{"compound": "Rb2TlPaTe4", "space_group": "P2/m", "method": "r2SCAN+rVV10", "electrons per atom (filled shells, Rb 4p)": 6.0, "band centre from the valence band top (filled shells, Rb 4p) [eV]": -11.51, "electrons per atom (filled shells, Tl 6s)": 1.9, "band centre from the valence band top (filled shells, Tl 6s) [eV]": -4.38, "electrons per atom (filled shells, Tl 6p)": 1.2, "electrons per atom (filled shells, Pa 6d)": 2.8}
{"compound": "Ca7ZrN6", "space_group": "Ibam", "method": "DFT (r2SCAN)", "electrons per atom (filled shells, Zr 4d)": 2.6, "band centre from the valence band top (filled shells, Zr 4d) [eV]": -1.97, "electrons per atom (filled shells, N 2p)": 4.7, "band centre from the valence band top (filled shells, N 2p) [eV]": -0.99}
{"compound": "ZrNi3Si2", "space_group": "P6/mmm", "method": "DFT (r2SCAN)", "electrons per atom (filled shells, Zr 4d)": 3.2, "band centre from the Fermi level (filled shells, Zr 4d) [eV]": -2.51, "electrons per atom (filled shells, Ni 3d)": 8.8, "band centre from the Fermi level (filled shells, Ni 3d) [eV]": -2.71, "electrons per atom (filled shells, Si 3p)": 3.1, "band centre from the Fermi level (filled shells, Si 3p) [eV]": -4.59}
{"compound": "BaRuIrB2", "space_group": "I-4m2", "method": "DFT (r2SCAN)", "electrons per atom (filled shells, B 2p)": 2.5, "band centre from the Fermi level (filled shells, B 2p) [eV]": -3.83}
{"compound": "Cs5Tl2Br12", "space_group": "P-1", "method": "r2SCAN+rVV10", "electrons per atom (filled shells, Cs 5p)": 6.0, "band centre from the valence band top (filled shells, Cs 5p) [eV]": -7.10, "electrons per atom (filled shells, Tl 6s)": 1.1, "band centre from the valence band top (filled shells, Tl 6s) [eV]": -6.64, "electrons per atom (filled shells, Tl 6p)": 1.4, "electrons per atom (filled shells, Br 4p)": 5.5}
{"compound": "C14H14F3NO2", "space_group": "P-1", "method": "r2SCAN+rVV10", "electrons per atom (filled shells, N 2p)": 3.3, "band centre from the valence band top (filled shells, N 2p) [eV]": -5.02, "electrons per atom (filled shells, F 2p)": 5.1, "band centre from the valence band top (filled shells, F 2p) [eV]": -6.25}
{"compound": "Ti2Au8Al", "space_group": "Immm", "method": "DFT (r2SCAN)", "electrons per atom (filled shells, Ti 3d)": 2.9, "band centre from the Fermi level (filled shells, Ti 3d) [eV]": -2.33, "electrons per atom (filled shells, Au 5d)": 9.6, "band centre from the Fermi level (filled shells, Au 5d) [eV]": -5.17, "electrons per atom (filled shells, Al 3p)": 2.6, "band centre from the Fermi level (filled shells, Al 3p) [eV]": -4.54}
{"compound": "YPdPtAg", "space_group": "Pmmm", "method": "DFT (r2SCAN)", "electrons per atom (filled shells, Y 4d)": 2.1, "band centre from the Fermi level (filled shells, Y 4d) [eV]": -3.78, "electrons per atom (filled shells, Pd 4d)": 9.3, "band centre from the Fermi level (filled shells, Pd 4d) [eV]": -3.47, "electrons per atom (filled shells, Pt 5d)": 9.1, "band centre from the Fermi level (filled shells, Pt 5d) [eV]": -3.60}